| Crystal | Symmetry | System | Theory | Remark | Result |
|---|---|---|---|---|---|
| interstitially incorporated Re in amorphous W50Si20N30 | - | initial guess: largest voids, structure relaxed, mean across sites | DFT (r2SCAN) | a learned potential made the glass | Bader charge of Re (at the easiest hop's saddle) -0.02 e; Bader volume of Re (at the easiest hop's saddle) 16.7 Å³; magnetic moment of Re (at the easiest hop's saddle) 0 μB; distance from Re to its nearest atom (at the easiest hop's saddle) 2.12 Å |
| amorphous Ru50Zr50 with one Zr atom replaced by Re | - | average over sites | DFT (r2SCAN) | a learned potential made the glass | Bader charge of Re -0.24 e; Bader volume of Re 19.4 Å³; magnetic moment of Re 0 μB; distance from Re to its nearest atom 2.41 Å |
| Ti3SiC2 | P63/mmc | Re migration by the interstitial mechanism | DFT (r2SCAN) | - | Bader charge of Re (at the transition state) -1.40 e; magnetic moment of Re (at the transition state) 0 μB; relaxation volume (at the transition state) 15.8 Å³; shortest Re-Si distance (at the transition state) 2.34 Å; shortest Re-Ti distance (at the transition state) 2.52 Å |